DFT results

indium trichloride [P63/mmc] by r2SCAN+rVV10 -> mass per unit volume 3.10 g/cm3, signed distance to the hull of all other phases (positive above) 162 meV/atom, cohesive energy (E_coh) 2.94 eV/atom; vs lab value: InCl3 (C2/m): density = 3.46 g/cm³ (298 K), cohesive energy = 2.92 eV per atom (heats of formation)